Calculated properties

Formula; Space group; Functional; Volume [Å³/atom]
SrSe3; P-421m; r2SCAN meta-GGA; 26.3